Within r²SCAN, CaGaTeO6 (space group P-31c) is found to have a N(E_F) including spin-orbit coupling of 0.67 per eV per atom.
LaIrSn (space group P-62m) was studied in r²SCAN, where its N(E_F) including spin-orbit coupling equals 0.61 per eV per atom.